Simulation summary

## LaSc0.625Ti0.375O3 in Pnma, orthorhombic, disordered solid solution
HSE06 hybrid DFT results
calculated electronic band gap: 2.25 eV